{"formula": "bare Mo(110) versus amorphous SiO2 with 4.1 OH per nm²", "case": "initial uptake of trimethylaluminium with no inhibitor, precursor at 10 Pa", "xc": "transition-state theory on optB88-vdW//r2SCAN+rVV10 (no better than guessing on published processes)", "remark": "r2SCAN+rVV10 missed its lab check on sticking probabilities; first steps on ideal surfaces, not a film's selectivity; one patch of a glass that a learned potential made; the slab has a lower form; this approach missed its lab check on selectivity; uptake on Mo(110) may be too high", "log10 of the uptake rate on Mo(110) over that on SiO2 (150 °C)": 0.0, "log10 of the uptake rate on Mo(110) over that on SiO2 (250 °C)": 0.0, "log10 of the uptake rate on Mo(110) over that on SiO2 (350 °C)": 0.0}